DFT results

| Compound | Case | Method | Remark | Result |
|---|---|---|---|---|
| bare Si(111), with adatoms and rest atoms (2×2) | Si atom (in C3H9Si; bonded to 3 C, and to Si of the surface) of reacted SiMe3Cl (split into C3H9Si (on Si) and Cl (on Si)), coverage 0.65 per nm² | PBEsol ΔSCF on r2SCAN+rVV10 geometries | not checked against measurements; the real surface's full reconstruction is left out; other products may be lower | Si 2p3/2 binding energy shift relative to Si bonded to 3 C and one Cl in gas-phase SiMe3Cl -2.26 eV |
| pristine molybdenum (110) substrate | Si atom (bonded to 3 H and N, and to 2 Mo of the surface) of intact adsorbed SiH3(NEt2), adsorbate coverage of 0.89 per nm² | PBEsol ΔSCF on r2SCAN+rVV10 geometries | not checked against measurements; at best metastable, as a reacted form is lower | core-level Si 2p3/2 binding-energy shift (relative to Si bonded to 3 H and N in gaseous SiH3(NEt2), after adding the adsorbate-free surface's work function) -1.45 eV |
| hydroxylated anatase TiO2(001) at a terminal OH coverage of 4.7 nm⁻² | Si atom (bonded to 3 H and N; one of 2 alike) of intact adsorbed trisilylamine, adsorbate coverage of 0.78 per nm² | r2SCAN ΔSCF on r2SCAN+rVV10 geometries | not checked against measurements; the real surface's full reconstruction is left out | ΔEB(Si 2p3/2) relative to gaseous SiH3(NSi2H6) (reference Si bound to 3 H and N) -0.70 eV; ΔEi of the Si 2p3/2 level w.r.t. Si bonded to 3 H and N in gaseous SiH3(NSi2H6) 0.64 eV; relaxation part of the Si 2p3/2 core-level binding-energy shift relative to Si with 3 H and N neighbors in isolated gas-phase SiH3(NSi2H6) -1.34 eV |
| monoclinic HfO2(001) after fluorination, with 7.6 F atoms/nm² in bridge sites | Si atom (bonded to 4 H) of intact adsorbed SiH4, adsorbate coverage of 0.95 per nm² | HSE06 ΔSCF on r2SCAN+rVV10 geometries | not checked against measurements; one of several forms of this termination; the surface is metastable, as it has a lower form | Si 2p3/2 CLS relative to Si coordinated to 4 H in an isolated SiH4 molecule -0.22 eV |
| bare Pt(111) | Si atom (in C5H16NSi2; bonded to N and 3 C) of reacted SiMe3(NHSiMe3) (split into C5H16NSi2 (on Pt) and CH3 (on Pt)), coverage 0.94 per nm² | PBEsol ΔSCF on r2SCAN+rVV10 geometries | not checked against measurements; other products may be lower | core-level Si 2p3/2 binding-energy shift (relative to Si bonded to N and 3 C in gaseous SiMe3(NHSiMe3), after adding the adsorbate-free surface's work function) 0.36 eV |
| bare Co(0001) | Si atom (bonded to 3 H and N, and to 3 Co of the surface; one of 2 alike) of intact adsorbed trisilylamine, coverage 1.19 per nm² | PBEsol ΔSCF on r2SCAN+rVV10 geometries | not checked against measurements; at best metastable, as a reacted form is lower | vacuum-referenced Si 2p3/2 BE shift (adsorbate-free substrate's work function added) from the gas-phase SiH3(NSi2H6) value for Si with bonds to 3 H and N -1.59 eV |
| (OH + H)/Ge(100)-(2×1) (one pair per dimer, all OH on one side of the row) | Si atom (in SiH4, which has no bond to the surface; bonded to 4 H) of reacted Si2H6 (split into H3OSi (with OH from the slab, on Ge) and H4Si (with no bond to the surface)), adsorbate coverage of 0.78 per nm² | HSE06 ΔSCF on r2SCAN+rVV10 geometries | not checked against measurements; other products may be lower | Si 2p3/2 XPS chemical shift referenced to the Si atom bonded to Si and 3 H in the free Si2H6 molecule -1.17 eV |
| pristine copper (100) substrate | Si atom (in Cl5Si2; bonded to 2 Cl and Si, and to 2 Cu of the surface) of reacted Si2Cl6 (split into Cl5Si2 (on Cu) and Cl (on Cu)), adsorbate coverage of 0.99 per nm² | r2SCAN ΔSCF on r2SCAN+rVV10 geometries | not checked against measurements; other products may be lower | Si 2p3/2 CLS (reference: Si bonded to 3 Cl and Si in Si2Cl6 gas, adsorbate-free surface WF added) -3.62 eV; silicon 2p3/2 binding energy shift excluding final-state relaxation (measured from Si with 3 Cl and one Si as bonded neighbours in Si2Cl6 vapour, aligned to the vacuum level by adding the adsorbate-free work function) -0.95 eV; final-state contribution ΔE_final to the Si 2p3/2 BE shift from Si bonded to 3 Cl and Si in gaseous Si2Cl6 (vacuum-referenced by adding the adsorbate-free surface's work function) -2.67 eV |
| gaseous dichlorosilane (SiH2Cl2) | Si atom (bonded to 2 H and 2 Cl), isolated gas-phase molecule | all-electron r2SCAN ΔSCF on r2SCAN+rVV10 geometries | - | Si 2p3/2 CLS relative to Si coordinated to 4 H in an isolated SiH4 molecule 1.62 eV |
| hydroxylated wurtzite ZnO(0001), with 5.6 bridging OH per nm² | Si atom (bonded to 3 H and Si, and to O of the surface) of intact adsorbed Si2H6, coverage 0.92 per nm² | HSE06 ΔSCF on r2SCAN+rVV10 geometries | not checked against measurements; the slab has an unscreened polarization field; at best metastable, as a reacted form is lower; a bond of the surface opens | Si 2p3/2 XPS chemical shift referenced to the Si atom bonded to Si and 3 H in the free Si2H6 molecule -2.29 eV |
| GaN(10-10), with one F on each top Ga and one H on each top N | Si atom (in C3H9Si; bonded to 3 C, and to F of the surface) of reacted SiMe3Cl (split into C3H9FSi (with F from the slab, with no bond to the surface) and Cl (on Ga)), coverage 1.01 per nm² | PBEsol ΔSCF on r2SCAN+rVV10 geometries | not checked against measurements; other products may be lower | Si 2p3/2 binding energy shift relative to Si bonded to 3 C and one Cl in gas-phase SiMe3Cl 0.01 eV |
| clean (110) surface of GaAs | Si atom (in Cl5Si2; bonded to 3 Cl and Si) of reacted Si2Cl6 (split into Cl5Si2 (on As) and Cl (on Ga)), adsorbate coverage of 0.74 per nm² | r2SCAN ΔSCF on r2SCAN+rVV10 geometries | not checked against measurements; other products may be lower | Si 2p3/2 XPS chemical shift referenced to the Si atom bonded to Si and 3 Cl in the free Si2Cl6 molecule -1.30 eV; initial-state Si 2p3/2 CLS vs. Si with 3 Cl and one Si as nearest neighbors in Si2Cl6 vapor 0.21 eV; core-hole screening contribution to the Si 2p3/2 binding energy shift with respect to Si bound to 3 Cl and another Si in gaseous Si2Cl6 -1.51 eV |
| gaseous silicon tetraiodide (SiI4) | Si atom (bonded to 4 I), isolated gas-phase molecule | all-electron r2SCAN ΔSCF on r2SCAN+rVV10 geometries | - | Si 2p3/2 CLS relative to Si coordinated to 4 H in an isolated SiH4 molecule 1.55 eV |
| clean NiSi(010) (Pnma setting, b the shortest axis) | Si atom (bonded to 4 O) of intact adsorbed Si(OEt)4, adsorbate coverage of 0.44 per nm² | r2SCAN ΔSCF on r2SCAN+rVV10 geometries | not checked against measurements; the thin slab distorts; the surface is metastable, as it has a lower form | core-level Si 2p3/2 binding-energy shift (relative to Si bonded to 4 O in gaseous Si(OEt)4, after adding the adsorbate-free surface's work function) 1.12 eV; initial-state part of the Si 2p3/2 shift (relative to Si bonded to 4 O in gaseous Si(OEt)4, after adding the adsorbate-free surface's work function) 2.92 eV; final-state (screening) part of the Si 2p3/2 shift (relative to Si bonded to 4 O in gaseous Si(OEt)4, after adding the adsorbate-free surface's work function) -1.80 eV |
| bare monoclinic ZrO2(-111) | Si atom (bonded to 4 O, and to O of the surface) of intact adsorbed Si(OEt)4, coverage 0.75 per nm² | PBEsol ΔSCF on r2SCAN+rVV10 geometries | not checked against measurements | core-level Si 2p3/2 binding-energy shift (relative to Si bonded to 4 O in gaseous Si(OEt)4) 0.44 eV |
| bare Al(111) | Si atom (in C3H9Si; bonded to 3 C, and to Al of the surface) of the adsorbed product of the step SiHMe3 → SiMe3* + H*, coverage 0.91 per nm² | RPBE ΔSCF on r2SCAN+rVV10 geometries | not checked against measurements; the product may have lower forms | core-level Si 2p3/2 binding-energy shift (relative to Si bonded to H and 3 C in gaseous SiHMe3, after adding the adsorbate-free surface's work function) -2.58 eV |
| bare hexagonal La2O3(0001) | Si atom (bonded to N and 3 C; one of 2 alike) of intact adsorbed SiMe3(NHSiMe3), coverage 0.83 per nm² | PBEsol ΔSCF on r2SCAN+rVV10 geometries | not checked against measurements; a little less sure, as it converged slowly | Si 2p3/2 binding energy shift referenced to Si bonded to N and 3 C in gaseous SiMe3(NHSiMe3) -0.51 eV |
| pristine tantalum (110) substrate | Si atom (in H3NSi3; bonded to H and N, and to 2 Ta of the surface) of reacted trisilylamine (split into H3NSi3 (on Ta) and 6 × H (on Ta)), adsorbate coverage of 0.81 per nm² | r2SCAN ΔSCF on r2SCAN+rVV10 geometries | not checked against measurements; other products may be lower | vacuum-referenced Si 2p3/2 BE shift (adsorbate-free substrate's work function added) from the gas-phase SiH3(NSi2H6) value for Si with bonds to 3 H and N -2.83 eV; initial-state part of the Si 2p3/2 shift (relative to Si bonded to 3 H and N in gaseous SiH3(NSi2H6), after adding the adsorbate-free surface's work function) 0.66 eV; final-state (screening) part of the Si 2p3/2 shift (relative to Si bonded to 3 H and N in gaseous SiH3(NSi2H6), after adding the adsorbate-free surface's work function) -3.49 eV |
| Ru(0001), with a full layer of H in fcc hollows | Si atom (bonded to H and 2 Cl, and to 3 Ru of the surface) of intact adsorbed SiCl2, coverage 0.99 per nm² | PBEsol ΔSCF on r2SCAN+rVV10 geometries | not checked against measurements; a bond of the surface opens | shift in Si 2p3/2 core ionisation energy (binding energy plus adsorbate-free surface work function) relative to silicon attached to 2 Cl in SiCl2 gas -3.28 eV |
| β-Si3N4 (0001) with surface densities of 6.0 nm⁻² for NH2 and 6.0 nm⁻² for NH | Si atom (in C4H13N2Si; bonded to H and 2 N, and to N of the surface) of the adsorbed product of the step N-SiH2(NHtBu)* + NH2 → N-SiH(NH2)(NHtBu)* + H (earlier: SiH2(NHtBu)2 binds at N-H and loses NHtBu as tBuNH2), adsorbate coverage of 0.67 per nm² | PBEsol ΔSCF on r2SCAN+rVV10 geometries | not checked against measurements; the product may have lower forms | core-level Si 2p3/2 binding-energy shift (relative to Si bonded to 2 H and 2 N in gaseous SiH2(NHtBu)2) -1.20 eV |
| dried a-SiO2 with strained, exposed Si atoms and 1.4 free OH groups per nm² | Si atom (bonded to 2 H and 2 N) of intact adsorbed SiH2(NEt2)2, adsorbate coverage of 0.69 per nm² | r2SCAN ΔSCF on r2SCAN+rVV10 geometries | not checked against measurements; one small patch, and a learned potential made the glass; the surface is metastable, as it has a lower form; at best metastable, as a reacted form is lower | Si 2p3/2 core-level binding-energy shift relative to Si bonded to 2 H and 2 N in gaseous SiH2(NEt2)2 1.36 eV; initial-state part of the Si 2p3/2 shift (relative to Si bonded to 2 H and 2 N in gaseous SiH2(NEt2)2) 2.18 eV; final-state (screening) part of the Si 2p3/2 shift (relative to Si bonded to 2 H and 2 N in gaseous SiH2(NEt2)2) -0.82 eV |
| bare Si0.5Ge0.5(100), with buckled dimers (p(2×2)) | Si atom (bonded to 3 Cl and Si) of intact adsorbed Si2Cl6, coverage 0.82 per nm² | PBEsol ΔSCF on r2SCAN+rVV10 geometries | not checked against measurements; one random arrangement of the alloy; at best metastable, as a reacted form is lower | Si 2p3/2 XPS chemical shift referenced to the Si atom bonded to Si and 3 Cl in the free Si2Cl6 molecule -2.36 eV |
| hydroxylated β-Ga2O3(010) surface with 5.8 terminal and 5.8 bridging OH groups per nm² | Si atom (in Cl5Si2; bonded to 2 Cl and Si, and to 2 O of the surface) of the adsorbed product of the step O-H* + Si2Cl6 → O-Si(SiCl3)Cl2* + HCl (SiCl3 = trichlorosilyl), adsorbate coverage of 0.73 per nm² | r2SCAN ΔSCF on r2SCAN+rVV10 geometries | not checked against measurements; the product may have lower forms | Si 2p3/2 XPS chemical shift referenced to the Si atom bonded to Si and 3 Cl in the free Si2Cl6 molecule -1.84 eV; initial-state Si 2p3/2 CLS vs. Si with 3 Cl and one Si as nearest neighbors in Si2Cl6 vapor -0.94 eV; core-hole screening contribution to the Si 2p3/2 binding energy shift with respect to Si bound to 3 Cl and another Si in gaseous Si2Cl6 -0.90 eV |